DFT results

Task: estimate the transition-state theory on r2SCAN+rVV10 result for the reaction Ru(tmm)(CO)3 → Ru(tmm)(CO)2* + CO* (Ru(tmm)(CO)3 = tricarbonyl(trimethylenemethane)ruthenium) at a full inhibitor layer of acetylacetone (enol) (bound by Hacac → C5H7O2* + ½ H2; 3.3 per nm²) on pristine Mo(110) (10 Pa gas pressure, 1.54 nm² cell) (remark: not checked against measurements; a higher saddle may lie on the way; an unconfirmed saddle; with estimated vibrations).
Answer: log10 of the net rate per site in s⁻¹, ignoring competing reactions (150 °C) -29.1, log10 of the net rate per site in s⁻¹, ignoring competing reactions (250 °C) -24.1 and log10 of the net rate per site in s⁻¹, ignoring competing reactions (350 °C) -20.6

Task: estimate the transition-state theory on optB88-vdW//r2SCAN+rVV10 result for the reaction O-H* + Ru(tmm)(CO)3 → O-Ru(CO)3(tmm·H)* (Ru(tmm)(CO)3 = tricarbonyl(trimethylenemethane)ruthenium) at a full inhibitor layer of 2,2,6,6-tetramethyl-3,5-heptanedione (enol) (bound by Hthd + OH* → C11H19O2* + H2O; 1.4 per nm²) on OH-terminated amorphous SiO2 (4.1 OH nm⁻²) (10 Pa gas pressure, 1.45 nm² cell) (remark: not checked against measurements; an unconfirmed saddle; one patch of a glass that a learned potential made; the product can fall back, so it assumes a further step that takes 1 s; the reference layer relaxed to a lower form; the slab has a lower form; with estimated vibrations).
Answer: log10 of the net rate per site in s⁻¹, ignoring competing reactions (150 °C) -19.4, log10 of the net rate per site in s⁻¹, ignoring competing reactions (250 °C) -18.4 and log10 of the net rate per site in s⁻¹, ignoring competing reactions (350 °C) -17.8

Task: estimate the transition-state theory on optB88-vdW//r2SCAN+rVV10 result for the reaction HfCl4 → HfCl3* + Cl* at a full inhibitor layer of thiophene (bound by thiophene → C4H4S*; 2.5 per nm²), less one molecule per cell, on pristine Ru(0001) (10 Pa gas pressure, 1.57 nm² cell) (remark: not checked against measurements; an unconfirmed saddle; with estimated vibrations).
Answer: log10 of the net rate per site in s⁻¹, ignoring competing reactions (150 °C) 4.2, log10 of the net rate per site in s⁻¹, ignoring competing reactions (250 °C) 4.1 and log10 of the net rate per site in s⁻¹, ignoring competing reactions (350 °C) 2.2

Task: estimate the transition-state theory on rev-vdW-DF2//r2SCAN+rVV10 result for the reaction [C2H3O2]* + MoOF4 → F* + [C2H3O2]MoOF3* at a full inhibitor layer of acetic acid (bound by AcOH → C2H3O2* + ½ H2; 5.6 per nm²) on clean TiN(100) (10 Pa gas pressure, 1.78 nm² cell) (remark: not checked against measurements; each molecule is taken to wait as the bound ion; its electronic state is in doubt; the adsorbed precursor is ionized, so this holds only at about one per cell; the product can fall back, so it assumes a further step that takes 1 s; with estimated vibrations).
Answer: log10 of the net rate per site in s⁻¹, ignoring competing reactions (250 °C) -6.7, log10 of the net rate per site in s⁻¹, ignoring competing reactions (400 °C) -8.4 and log10 of the net rate per site in s⁻¹, ignoring competing reactions (550 °C) -9.4

Q: What does transition-state theory on r2SCAN+rVV10 give for the reaction Ru(EtCp)2 → C14H17Ru* + H* (by C-H scission; Ru(EtCp)2 = bis(ethylcyclopentadienyl)ruthenium) at a full inhibitor layer of (dimethylamino)trimethylsilane (bound by SiMe3(NMe2) → SiC5H14N* + ½ H2; 2.0 per nm²) on pristine W(110) (10 Pa gas pressure, 1.48 nm² cell) (remark: not checked against measurements; assumes that the H is carried off; the inhibitors move aside, over an unknown barrier; with estimated vibrations)?
A: The log10 of the net rate per site in s⁻¹, ignoring competing reactions (150 °C) is -8.9, the log10 of the net rate per site in s⁻¹, ignoring competing reactions (250 °C) is -7.6 and the log10 of the net rate per site in s⁻¹, ignoring competing reactions (350 °C) is -6.6.

Q: What does transition-state theory on rev-vdW-DF2//r2SCAN+rVV10 give for the reaction C6H11O* + H2O → C6H12O + OH* at a full inhibitor layer of 3-hexyne (bound by hexyne + H* → C6H11*; 2.5 per nm²) on OH-terminated amorphous HfO2 (6.7 OH nm⁻²) (10 Pa gas pressure, 1.19 nm² cell) (remark: r2SCAN+rVV10 missed its lab check on layers' densities and losses; one patch of a glass that a learned potential made)?
A: The log10 of the net rate per site in s⁻¹, ignoring competing reactions (150 °C) is 1.4, the log10 of the net rate per site in s⁻¹, ignoring competing reactions (250 °C) is 1.6, the log10 of the net rate per site in s⁻¹, ignoring competing reactions (350 °C) is 1.5 and the log10 of the net rate per site in s⁻¹, ignoring competing reactions (450 °C) is 1.4.

Q: What does transition-state theory on HSE06-D3(BJ)//r2SCAN+rVV10 give for the reaction [CH3O3S]* + Mo(CO)6 → [CH3O3S]Mo(CO)5* + CO at a full inhibitor layer of methanesulfonic acid (bound by MeSO3H + OH* → CH3SO3* + H2O; 3.6 per nm²), less one molecule per cell, on OH-terminated amorphous Al2O3 (7.2 OH nm⁻²) (10 Pa gas pressure, 1.11 nm² cell) (remark: not checked against measurements; one patch of a glass that a learned potential made; the slab has a lower form; with estimated vibrations)?
A: The log10 of the net rate per site in s⁻¹, ignoring competing reactions (150 °C) is -8.6, the log10 of the net rate per site in s⁻¹, ignoring competing reactions (250 °C) is -6.9 and the log10 of the net rate per site in s⁻¹, ignoring competing reactions (350 °C) is -5.7.

Q: What does transition-state theory on optB88-vdW//r2SCAN+rVV10 give for the reaction RuCpEt(CO)2 → Ru(C5H5)Et(CO)* + CO (RuCpEt(CO)2 = dicarbonyl(cyclopentadienyl)(ethyl)ruthenium) on OH-terminated amorphous TiO2 (4.1 OH nm⁻²) (10 Pa gas pressure, 1.46 nm² cell) (remark: r2SCAN+rVV10 missed its lab check on sticking probabilities; one patch of a glass that a learned potential made; with estimated vibrations)?
A: The log10 of the net rate per site in s⁻¹, ignoring competing reactions (150 °C) is -12.6, the log10 of the net rate per site in s⁻¹, ignoring competing reactions (250 °C) is -10.4, the log10 of the net rate per site in s⁻¹, ignoring competing reactions (350 °C) is -9.0 and the log10 of the net rate per site in s⁻¹, ignoring competing reactions (450 °C) is -7.9.

Q: What does transition-state theory on optB88-vdW//r2SCAN+rVV10 give for the reaction CF3C2H4SH → C3H4F3S* + H* (by S-H scission, opening one of the surface's Si-N bonds) on amorphous Si3N4 with 4.3×10¹⁴ cm⁻² NH2 and 4.3×10¹⁴ cm⁻² NH (10 Pa gas pressure, 1.16 nm² cell) (remark: r2SCAN+rVV10 missed its lab check on sticking probabilities; its edge-sharing tetrahedra may be unusually reactive; one patch of a glass that a learned potential made; the product can fall back, so it assumes a further step that takes 1 s; the slab has a lower form; with estimated vibrations)?
A: The log10 of the net rate per site in s⁻¹, ignoring competing reactions (150 °C) is -8.4, the log10 of the net rate per site in s⁻¹, ignoring competing reactions (250 °C) is -9.6, the log10 of the net rate per site in s⁻¹, ignoring competing reactions (350 °C) is -10.5 and the log10 of the net rate per site in s⁻¹, ignoring competing reactions (450 °C) is -11.1.

Q: What does transition-state theory on ωB97M-V//r2SCAN+rVV10 give for the reaction MoCl5 → MoCl4* + Cl* on hydroxylated m-ZrO2(-111) with 4.5 × 10¹⁴ bridging OH/cm² (10 Pa gas pressure, 1.33 nm² cell) (remark: r2SCAN+rVV10 missed its lab check on sticking probabilities; an unconfirmed saddle; includes a rearrangement of the surface; other bonds change too; the product can fall back, so it assumes a further step that takes 1 s; the saddle may be that of another motion; with estimated vibrations)?
A: The log10 of the net rate per site in s⁻¹, ignoring competing reactions (150 °C) is 4.1, the log10 of the net rate per site in s⁻¹, ignoring competing reactions (250 °C) is 3.6, the log10 of the net rate per site in s⁻¹, ignoring competing reactions (350 °C) is 3.0 and the log10 of the net rate per site in s⁻¹, ignoring competing reactions (450 °C) is 2.6.

Q: What does transition-state theory on r2SCAN+rVV10 give for the reaction HfCp(NMe2)3 → Hf(C5H5)(NMe2)2* + NMe2* (HfCp(NMe2)3 = (cyclopentadienyl)tris(dimethylamido)hafnium) at a full inhibitor layer of methanethiol (bound by MeSH → CH3S* + ½ H2; 6.1 per nm²), less one molecule per cell, on pristine Cu(111) (10 Pa gas pressure, 1.48 nm² cell) (remark: not checked against measurements; an unconfirmed saddle; the inhibitors move aside, over an unknown barrier; the product can fall back, so it assumes a further step that takes 1 s; with estimated vibrations)?
A: The log10 of the net rate per site in s⁻¹, ignoring competing reactions (150 °C) is -22.2, the log10 of the net rate per site in s⁻¹, ignoring competing reactions (250 °C) is -21.2 and the log10 of the net rate per site in s⁻¹, ignoring competing reactions (350 °C) is -20.6.